Calculations on LiMn2Ge (P4/nmm) with r²SCAN yield a ρ of 5.43 g cm⁻³, an atomisation energy per atom of 3.14 eV atom⁻¹ and an electronic density of states at the Fermi level N(EF) of 0.37 per eV per atom.
Calculations on LiCoF4 (P21212) with r2SCAN+U yield a ρ of 3.77 g cm⁻³ and a decomposition energy ΔEd (compound minus competing phases) of 19 meV per atom.
Calculations on CEu3Tl (Pm-3m, No. 221) with r²SCAN yield a ρ of 8.18 g cm⁻³, a decomposition energy ΔEd (compound minus competing phases) of 200 meV per atom, an atomisation energy per atom of 3.37 eV atom⁻¹ and an electronic density of states at the Fermi level N(EF) of 1.82 per eV per atom.
Calculations on L12 Al3Mg with r²SCAN yield a ρ of 2.53 g cm⁻³, a decomposition energy ΔEd (compound minus competing phases) of 16 meV per atom, an atomisation energy per atom of 3.11 eV atom⁻¹ and an electronic density of states at the Fermi level N(EF) of 0.33 per eV per atom.
Calculations on La5Pt2Te (I4/mcm) with GGA-PBE yield a ρ of 8.34 g cm⁻³, a decomposition energy ΔEd (compound minus competing phases) of 61 meV per atom, an atomisation energy per atom of 5.30 eV atom⁻¹ and an electronic density of states at the Fermi level N(EF) of 0.98 per eV per atom.
With r2SCAN+rVV10, we obtain for Ba3CuGe5 (P-62m) a ρ of 5.84 g cm⁻³, an atomisation energy per atom of 4.06 eV atom⁻¹ and an electronic density of states at the Fermi level N(EF) of 0.28 per eV per atom.
Calculations on ordered KI0.5Br0.5 (Fm-3m, No. 225) with r2SCAN+rVV10 yield a ρ of 3.44 g cm⁻³, a decomposition energy ΔEd (compound minus competing phases) of 54 meV per atom and an atomisation energy per atom of 2.98 eV atom⁻¹.
With r2SCAN+rVV10, we obtain for Ac2K2S5Zn (P3m1, No. 156) a ρ of 4.41 g cm⁻³, a decomposition energy ΔEd (compound minus competing phases) of 91 meV per atom and an atomisation energy per atom of 4.52 eV atom⁻¹.